Calculations on a C atom (in C8H21N2Si; bonded to 3 H and C; one of 4 alike) of reacted SiH2(NEt2)2 (split into C8H21N2Si (on N and Si) and H (on Si)) on clean β-Si3N4(0001) surface (coverage 0.67 per nm²) with PBEsol ΔSCF on r2SCAN+rVV10 geometries (remark: not checked against measurements; the surface is metastable, as it has a lower form; other products may be lower) yield a shift in C 1s core-electron binding energy from that of C bonded to 3 H and C in gas-phase SiH2(NEt2)2 of 0.61 eV.
Calculations on an H atom (neighbours Zn at 1.64 Å (which has 3 O), Zn at 1.75 Å (3 O); nearest O at 2.58 and 2.74 Å) at interstitial H (charge -1; as H on metal; nearest metals Zn at 1.6 Å, Zn at 1.8 Å, Zn at 2.9 Å, In at 2.9 Å and In at 3.1 Å) in amorphous In-Zn oxide (In:Zn = 2:1) with r²SCAN (remark: such values missed their lab check, which had only other elements; a learned potential made the glass; usually not the lowest form at this charge) yield a NQCC C_Q for ²H of 0.065 MHz and a η (EFG) of 0.27.
Calculations on one impact of a neutral 5 eV F atom on clean TiN(100) (incident along the normal, on a line that passes 1.08 Å from N at the top and 1.12 Å from Ti 0.2 Å below the top, slab at 0 K, depths below the host's highest atom, negative above it) with r2SCAN molecular dynamics (remark: one trajectory, not a mean) yield a projectile nearest-neighbour distance after 1 fs of 2.92 Å, a projectile nearest-neighbour distance after 7.9 fs of 2.37 Å, a projectile nearest-neighbour distance after 14.7 fs of 1.91 Å, a projectile nearest-neighbour distance after 23.2 fs of 1.43 Å, a projectile nearest-neighbour distance after 26.2 fs of 1.51 Å and a projectile nearest-neighbour distance after 39 fs of 1.99 Å.
With rev-vdW-DF2//r2SCAN+rVV10, we obtain for the etch step (*O)SiF(CH3)2 + H2O(g) → *OH + SiF(CH3)2(OH)(g) (H2O breaking the last Si-O back bond) on single-silanol-terminated (101) surface of α-cristobalite SiO2 with a hydroxyl density of 4.9 nm⁻² (1.63 nm² cell) (remark: r2SCAN+rVV10 missed its lab check on barriers) an intrinsic activation barrier (referenced to the adsorbed reactants) of 1.45 eV, an E(TS) − E(separated reactants) of 0.82 eV and an activation energy of the reverse reaction starting from the adsorbed products of 1.17 eV.
Calculations on lattice diffusion of F in fcc Ir with RPBE (remark: the same calculation in r2SCAN missed its lab check) yield an energy of substitutional F above the most favourable F configuration there of 0.00 eV, a relative energy of the substitutional F–vacancy pair on Ir sites, referenced to the most stable F state there of 0.31 eV and an energy of the F interstitial relative to the lowest-energy F configuration there of 2.42 eV.
With r2SCAN+rVV10, we obtain for the reaction Y(OCH3)* + F* + CH3OH(g) → Y(OCH3)2* + HF(g) at a top Y atom (originally bonded to 8 F) on (010) facet of YF3 (1.66 nm² cell) (remark: not checked against measurements) a ligand uptake energy (negative = exothermic) of 0.52 eV.
With ωB97M-V/SMD//B3LYP-D4, we obtain for NH3-assisted hydrolysis of the Si–N bond in the silicon nitride cluster model Si(NHSiH3)(NH2)2-NHSiH3 in aqueous solution (3 further explicit waters, etchant at 1 mol/L, associative path) (remark: this method missed its lab check; the change with temperature is unreliable; ωB97M-V's Si-N barriers are far below those from measured etch rates) a ΔG‡(80 °C, largest rise from reactants or any earlier minimum) of 81.8 kJ mol⁻¹ and a base-10 logarithm of the per-bond Eyring rate in s⁻¹ at 80 °C and an etchant concentration of 1 mol L⁻¹ of 0.8.
Calculations on a Ga atom (in C4H10Ga; bonded to 2 C, and to 2 O of the surface) of the adsorbed product of the step O-H* + GaEt3 → O-GaEt2* + C2H6 on surface-hydroxylated m-HfO2(-111) (2.3 OH_t and 2.3 OH_br per nm²) (coverage 0.76 per nm²) with HSE06 ΔSCF on r2SCAN+rVV10 geometries (remark: not checked against measurements; the product may have lower forms) yield a Ga 2p3/2 XPS binding-energy shift referenced to Ga bonded to 3 C in gaseous Ga(C2H5)3 of -0.95 eV.
With HSE06 on r2SCAN geometries, we obtain for an O atom (bonded to 2 In, 1 Ga and 1 Zn; 3.09 Å from the defect) at interstitial H (charge -1; as a hydroxyl; nearest metals Zn at 2.4 Å, In at 2.5 Å, Zn at 2.6 Å, Zn at 3.0 Å and In at 3.0 Å) in a-InGaZnO (In:Ga:Zn = 2:1:2) (remark: such values missed their lab check; a learned potential made the glass; it may ionize in a larger cell; metals trap two of the electrons, and in HSE06 such forms are almost never as stable as charge +1; includes a lasting rearrangement of the glass) a ¹⁷O NMR quadrupolar coupling parameter C_Q of 3.64 MHz.
Calculations on an ordered monolayer of the amine C8H19N (R-NH2 → RNH2*, R = octyl) on α-Al2O3 (surface orientation (1-102), no adsorbates) (2.74 molecules per nm², 2 per cell) with rev-vdW-DF2 (remark: not checked against measurements) yield a reaction energy per molecule relative to the uncoated surface and gas-phase molecules (negative = favorable) of -2.28 eV and a reaction energy per unit area relative to the uncoated surface and gas-phase molecules (negative = favorable) of -6.3 eV/nm².
Calculations on the reaction Ru(cymene)* → Ru* + cymene* on Ru(10-15) (cymene: p-cymene) with harmonic transition-state theory on rev-vdW-DF2 (remark: this method missed its lab check on barriers; an adsorbate's ring lies on the surface, and has nearly left its metal; DFT didn't follow the whole path; an earlier saddle may be higher) yield a log10 of the forward rate constant in s⁻¹ at 200 °C of 0.2, a log10 of the forward rate constant in s⁻¹ at 300 °C of 2.6 and a log10 of the forward rate constant in s⁻¹ at 400 °C of 4.3.
Calculations on an O atom (bonded to 2 In and 2 Zn; 2.05 Å from the defect) at an O vacancy (charge +2; the missing O was bonded to 4 Zn; nearest metals Zn at 1.9 Å, Zn at 2.2 Å, Zn at 2.4 Å, Zn at 2.7 Å and Zn at 2.9 Å) in amorphous In-Ga-Zn oxide (In:Ga:Zn = 1:1:2) with HSE06 on r2SCAN geometries (remark: such values missed their lab check; a learned potential made the glass) yield a ¹⁷O NMR quadrupolar coupling parameter C_Q of 1.64 MHz.